Simulation summary

r2SCAN+rVV10 run on T-phase (P42/nmc) ZrO2 (001) film with 6 layers of metal ions and vacuum on both sides, indexed on a 3.6 × 3.6 × 5.2 Å cell, in-plane lattice relaxed, with areas as cut, bare (remark: not checked against measurements; the film left that phase as it relaxed, and what it became depends on the search) finished: mean bond length of O bound to 2 cations (at the surface) = 1.99 Å, mean Bader charge of O bound to 2 cations (at the surface) = -1.24 e, mean bond length of O bound to 4 cations (at the surface) = 2.23 Å, mean Bader charge of O bound to 4 cations (at the surface) = -1.37 e
PBE0-D3(BJ)/SMD//B3LYP-D4 run on cleavage of the Si–C bond in Si(OH)3-C(SiH3)3 (model cluster for SiC or SiCO) by aqueous HF2⁻, 3 further explicit waters, etchant at 1 mol/L, associative path (remark: this method missed its lab check; in ωB97M-V/SMD it lies below a neighboring minimum, so is no barrier from that side) finished: Gibbs energy of the third transition state relative to the separated reactants (3 H transfers, 25 °C) = 44.1 kJ/mol
r2SCAN+rVV10 run on amorphous SiO2 with 4.1 OH per nm², reaction O-[C3H9Si]* + Ru(acac)2(CO)2 → O-Ru(acac)(CO)2* + [C3H9Si]acac (Ru(acac)2(CO)2 = bis(acetylacetonato)dicarbonylruthenium) at a full inhibitor layer of (dimethylamino)trimethylsilane (bound by SiMe3(NMe2) + H* → SiC3H9* + C2H7N; 2.8 per nm²), less one molecule per cell,, 1.45 nm² cell (remark: one patch of a glass that a learned potential made; the slab has a lower form) finished: Bader charge of the reacting Si atom at the transition state = 2.92 e, Bader charge of the reacting Ru atom at the transition state = 1.43 e
ωB97M-V//ωB97X-D3(BJ) run on gaseous GeH3(OMe), name: methoxygermane finished: change in the cation's energy on relaxing from the neutral's geometry = -0.52 eV
RPBE//rev-vdW-DF2 run on surface-bound Si3H8 on (10-11)-oriented hexagonal MoSi2 with silicon termination (remark: the same calculation in rev-vdW-DF2 missed its lab check) finished: adsorption energy (negative if bound) = 0.26 eV, formation energy (against SiH4(g) and H2(g)) = 0.46 eV
PBEsol run on polar orthorhombic Hf0.5Zr0.5O2 (space group 29) with cation-site La at 6.25% and compensating O vacancies on 1.56% of the O sublattice, (001) film at +2% biaxial strain, one quasi-random Hf15Zr15La2O63 cell, single domain, axis 1 the long one and 3 along the polarization as counted from fluorite (remark: not checked against measurements) finished: piezoelectric constant d33,f of a clamped film (along its normal) = -6.55 pm/V
LAK ΔSCF on r2SCAN geometries run on amorphous 5:1:3 indium-gallium-zinc oxide, In atom (neighbours O at 2.11, 2.20, 2.22, 2.25 and 2.32 Å; H at 1.89 Å; nearest metal In at 3.12 Å; 1.89 Å from the defect) at an O vacancy holding two H (charge +2; as one H on metal and a hydroxyl; the missing O was bonded to 3 In and 1 Zn; nearest metals In at 2.0 Å, In at 2.5 Å, In at 2.6 Å, Zn at 2.6 Å and In at 3.6 Å) (remark: not checked against measurements; a learned potential made the glass; without the cell's charged background, about 0.2 eV higher per unit of positive charge) finished: core-level In 3d binding-energy shift (relative to its element's mean in the defect-free film) = 0.02 eV
ωB97M-V/C-PCM//B3LYP-D4 run on Si–N bond cleavage by aqueous OH⁻ in the silicon nitride cluster model Si(NH2)F2-NHSiH3, 3 further explicit waters, etchant at 1 mol/L, associative path (remark: this method missed its lab check; the change with temperature is unreliable; ωB97M-V's Si-N barriers are far below those from measured etch rates) finished: log10 of the Eyring rate per bond in s⁻¹ (80 °C, 1 mol/L of etchant) = 5.1
HSE06 run on self-trapped holes (a peroxide at charge +2) in amorphous In-Ga oxide (In:Ga = 1:2), on atoms within a few Å of an O site at the top of the valence band, originally bonded to Ga at 1.81 Å, Ga at 1.86 Å, Fermi level at the conduction band minimum, against the perfect film (remark: a learned potential made the glass; not checked against measurements, and a related check on crystals missed; one site in one model) finished: formation energy (charge +2) = 3.70 eV
PBEsol ΔSCF on r2SCAN+rVV10 geometries run on Ru(0001), with a full layer of H in fcc hollows, N atom (bonded to 2 H and C, and to Ru of the surface) of intact adsorbed BuNH2, coverage 0.99 per nm² (remark: not checked against measurements) finished: core-level N 1s binding-energy shift (relative to N bonded to 2 H and C in gaseous BuNH2, after adding the adsorbate-free surface's work function) = -0.39 eV
r2SCAN+rVV10 run on free-standing HfO2 slab (parent phase: polar orthorhombic Pca21, orientation: (001), cation layers: 6), polar axis c, with 1 H2O taken up on each face and 1 × (H⁺ taken off on the positive face and H⁺ added on the negative face) per 26 Å² cell (remark: not checked against measurements) finished: mean bond length of O bound to 3 cations (at the polarization's negative face) = 2.11 Å, mean Bader charge of O bound to 3 cations (at the polarization's negative face) = -1.32 e, mean bond length of OH bound to 1 cation (at the polarization's negative face) = 2.04 Å, mean Bader charge of OH bound to 1 cation (at the polarization's negative face) = -0.69 e, mean bond length of OH bound to 2 cations (at the polarization's negative face) = 2.17 Å, mean Bader charge of OH bound to 2 cations (at the polarization's negative face) = -0.68 e
HSE06 on r2SCAN geometries run on a-InGaZnO4 at a low density of 5.53 g/cm³, O atom (bonded to 1 In, 1 Ga and 1 Zn at 1.85 to 2.13 Å), defect-free, quenched sample 1 (remark: such values missed their lab check; a learned potential made the glass) finished: quadrupole coupling C_Q of ¹⁷O = 4.83 MHz